Calculated properties

MACE-MPA-0 (machine-learned potential) run on MnFePtNi in P4mm (remark: without LO-TO splitting) finished: top optical phonon = 236 cm⁻¹
MACE-MPA-0 (machine-learned potential) run on ordered TiSi0.25Ge0.75 in Cm finished: bulk modulus = 106 GPa
GGA-PBEsol run on Pb3SnSTe3 in P4/mmm, ε_biax = +1% in the (001) plane finished: strain normal to the (001) plane = -0.089 %
GGA-PBE run on CaPbTe2 in P4/mmm, +2.4% biaxial (001) strain at constant perpendicular cell length (remark: without LO-TO splitting) finished: top optical phonon = 142 cm⁻¹
r2SCAN+rVV10 run on silicon-XII finished: bulk modulus = 89 GPa [experiment: bulk modulus 108 GPa (Si-XII (r8), pressure derivative fixed at 5, compression)]
PET-MAD-S 1.6 (machine-learned potential) run on Ni3AgIn6 in P3m1, ε_biax = -1.2% in the (11-20) plane finished: energy relative to the unstrained cell = 2.686 meV/atom, mean in-plane stress, positive in tension = -2.014 GPa
GGA-PBE run on hexagonal sodium carbonate, ε_biax = +4.5% in the (0001) plane finished: lattice constant a = 5.510 Å, lattice constant c = 6.077 Å, density = 2.203 g/cm³, mean distance to the nearest neighbour = 1.733 Å, shortest distance from C to its first shell of neighbours = 1.303 Å, longest distance from C to its first shell of neighbours = 1.303 Å [experiment: unstrained Na2CO3 (C2/m): density 2.533 g/cm³ (given as specific gravity); unstrained Na2CO3 (α, Na2SO4(I) type, P63/mmc): a = 5.22, c = 6.75 Å (high-temperature hexagonal phase)]
r²SCAN run on cubic yttria, +2.4% biaxial (001) strain at constant perpendicular cell length finished: mean in-plane stress, positive in tension = 7.282 GPa
PET-OMat-S (machine-learned potential) run on SrCuNiAs2 in I-4m2, ε_biax = +2.25% in the (110) plane finished: energy relative to the unstrained cell = 5.352 meV/atom, mean in-plane stress, positive in tension = 1.959 GPa
r²SCAN run on cesium lithium tungstate in F-43m finished: bulk modulus = 37 GPa
GGA-PBE run on KGeAsI2 in P-6m2, at 1.5 GPa finished: volume = 35.3 Å³ per atom
SevenNet-l3i5 (machine-learned potential) run on AgInAsI in R3m, ε_biax = -3% in the (11-20) plane finished: energy relative to the unstrained cell = 10.64 meV/atom, mean in-plane stress, positive in tension = -1.725 GPa